DFT results

| Formula | Symmetry | Theory | Excess energy of the non-polar reference phase over the polar crystal [meV/atom] |
|---|---|---|---|
| GeRuSe | Pmn2$_{1}$, no. 31 | DFT (r2SCAN) | 369 |